DyY (P-6m2) was studied in MACE-MPA-0 (machine-learned potential), where its energy of formation equals 0.00 eV/atom. Within MACE-MPA-0 (machine-learned potential), O9 Pb3 Ti2 Zr1 (Pmm2, orthorhombic) (under uniaxial strain of -0.75% in the [100] direction) (remark: doubtful: it relaxed to a cell whose proportions differ from the given one's by over 8%) is found to have a volume of 14.8 Å³/atom. Hg3 In1 Na8 Pb4 (P$\bar{6}$m2, hexagonal) (biaxial ε$_{∥}$ = -1.5%, (0001) plane) was studied in r2SCAN, where its density of states within about 0.4 eV of the Fermi level equals 0.253 states/eV per atom. Ca4 O6 Pd1 (R$\bar{3}$c, rhombohedral) (biaxial ε$_{∥}$ = -1.2%, (0001) plane) was studied in PET-MAD-S 1.6 (machine-learned potential), where its volume equals 12.4 Å³/atom. ZrO2 (P42/nmc) (-3% biaxial strain in the (100) plane) was studied in LDA (remark: doubtful), where its hole mass (harmonic mean over directions) equals 1.462 m_e. Al2 N1 P1 (R3m, rhombohedral) was studied in r2SCAN0, where its calculated band gap equals 1.22 eV. Within PBEsol, Hf1 N2 W1 (P$\bar{6}$m2, hexagonal) is found to have an elastic constant C13 of 205.7 GPa, an elastic constant C33 of 460.1 GPa, an elastic constant C44 of 162.0 GPa, a Poisson's ratio (Hill average) of 0.273, a longitudinal speed of sound in a polycrystal of 5.956 km/s and a transverse speed of sound in a polycrystal of 3.327 km/s. Within PBE, O4 Ti1 V1 (Pc, monoclinic) (under uniaxial strain of +1.5% in the [001] direction) is found to have a net moment of 0.17 μB/atom.